First-principles data

Crystal, Symmetry, Functional, Remark, ω_max(Γ) [cm-1]
Sn3S3Se2Te, P3m1, rVV10, without LO-TO splitting, 297